SevenNet-l3i5 (machine-learned potential) gives MgTaNi2 (P4/mmm) a lowest optical phonon at the zone centre (negative if imaginary) of 128.7 cm⁻¹.
PBEsol gives Ag3Zn (Pm-3m) a lowest optical phonon at the zone centre (negative if imaginary) of 105.9 cm⁻¹.
MACE-MPA-0+D3(BJ) (machine-learned potential) gives CaSi2O5 (Cmcm) a lowest optical phonon at the zone centre (negative if imaginary) of -205.8 cm⁻¹.
r2SCAN predicts that MnAl6Ga2 (P-62m, hexagonal) has a lowest optical phonon at the zone centre (negative if imaginary) of 85.16 cm⁻¹.
MACE-MPA-0 (machine-learned potential) predicts that InBiSi2O7 (C2, monoclinic) has a lowest optical phonon at the zone centre (negative if imaginary) of 73.10 cm⁻¹.
MACE-MPA-0 (machine-learned potential) gives CaFeCl5 (C2/c, monoclinic) (remark: not the ground state) a lowest optical phonon at the zone centre (negative if imaginary) of -61.29 cm⁻¹.
MACE-MPA-0 (machine-learned potential) gives V2MnGa (Ama2, orthorhombic) a lowest optical phonon at the zone centre (negative if imaginary) of 74.33 cm⁻¹.
PBEsol predicts that ScGa3Al2N6 (C222, orthorhombic) has a lowest optical phonon at the zone centre (negative if imaginary) of 169.3 cm⁻¹, a mean electronic relative permittivity of 5.715 and a long-wavelength refractive index (mean over directions) of 2.391.
PET-OMat-S (machine-learned potential) gives Pd2AuSn (P4/mmm, tetragonal) a lowest optical phonon at the zone centre (negative if imaginary) of 73.96 cm⁻¹.
HSE06 predicts that Sc3NiGa3Ge2 (P-62m, hexagonal) has a lowest optical phonon at the zone centre (negative if imaginary) of 101.0 cm⁻¹.
PET-OMAD-S (machine-learned potential) gives Cu6InSn (P-6m2) a lowest optical phonon at the zone centre (negative if imaginary) of 48.00 cm⁻¹.
MACE-MPA-0 (machine-learned potential) gives ordered HgS0.8Te0.2 (I-4, tetragonal) a lowest optical phonon at the zone centre (negative if imaginary) of 20.97 cm⁻¹.
r2SCAN predicts that Zr4IrZn3 (Pmmm, orthorhombic) (remark: doubtful: it relaxed to a cell whose proportions differ from the given one's by over 8%) has a lowest optical phonon at the zone centre (negative if imaginary) of 46.39 cm⁻¹.
rVV10 predicts that C10H16O5 (P1, triclinic) (at p = 0.5 GPa) has a lowest optical phonon at the zone centre (negative if imaginary) of 65.21 cm⁻¹.
SG4 gives ordered Hg0.5Cd0.5S0.5Te0.5 (R3m, rhombohedral) (biaxially strained by +1% in the (0001) plane) a lowest optical phonon at the zone centre (negative if imaginary) of 23.50 cm⁻¹.
SevenNet-0 (machine-learned potential) gives Sc3NbCo4 (P4/mmm, tetragonal) a lowest optical phonon at the zone centre (negative if imaginary) of 54.47 cm⁻¹.
PBEsol gives Sn3ZrO (Pm-3m, cubic) a lowest optical phonon at the zone centre (negative if imaginary) of 85.07 cm⁻¹.
PET-OMat-S (machine-learned potential) gives Mn3Pb (Pm-3m, cubic) (remark: not the ground state) a lowest optical phonon at the zone centre (negative if imaginary) of 115.2 cm⁻¹.
LDA predicts that L10 titanium aluminide (uniaxial strain ∥ [110]: +2.25%) has a lowest optical phonon at the zone centre (negative if imaginary) of 264.4 cm⁻¹.
PET-OMat-S (machine-learned potential) predicts that Mg3PN3 (P63/mmc, hexagonal) has a lowest optical phonon at the zone centre (negative if imaginary) of -481.2 cm⁻¹.
PBEsol gives ZrRhGa (P-6m2, hexagonal) a lowest optical phonon at the zone centre (negative if imaginary) of 92.40 cm⁻¹.
HSE06 gives Ir5Al (P4/mmm, tetragonal) a lowest optical phonon at the zone centre (negative if imaginary) of 77.16 cm⁻¹.
CHGNet 0.3.0+D3(BJ) (machine-learned potential) predicts that ordered CdSe0.5Te0.5 (P-4m2, tetragonal) has a lowest optical phonon at the zone centre (negative if imaginary) of 17.73 cm⁻¹.
HSE06 gives Ta3WTi2C6 (P-3m1, trigonal) a lowest optical phonon at the zone centre (negative if imaginary) of 78.10 cm⁻¹.
MACE-MPA-0 (machine-learned potential) gives PbSrAsSbO6 (F-43m, cubic) a lowest optical phonon at the zone centre (negative if imaginary) of -156.7 cm⁻¹.
PET-OMat-S (machine-learned potential) gives Ta8In (I4/mmm) a lowest optical phonon at the zone centre (negative if imaginary) of 62.06 cm⁻¹.
BEEF-vdW gives ordered Cd0.6Hg0.4S (Imm2, orthorhombic) a lowest optical phonon at the zone centre (negative if imaginary) of 11.57 cm⁻¹.
SevenNet-l3i5 (machine-learned potential) predicts that LaGeNbO6 (P-31c, trigonal) has a lowest optical phonon at the zone centre (negative if imaginary) of 71.42 cm⁻¹.
HSE12s gives TaZnAl2 (P4/mmm, tetragonal) a lowest optical phonon at the zone centre (negative if imaginary) of 143.6 cm⁻¹.
LDA predicts that SrIn2S4 (strontium indium sulfide) (I422, tetragonal) has a lowest optical phonon at the zone centre (negative if imaginary) of 51.27 cm⁻¹.
r2SCAN gives FeCo2InN (P4/mmm, tetragonal) (remark: doubtful) a lowest optical phonon at the zone centre (negative if imaginary) of 122.9 cm⁻¹.
MACE-MPA-0 (machine-learned potential) gives CuCd2InS4 (Cm) a lowest optical phonon at the zone centre (negative if imaginary) of 40.47 cm⁻¹.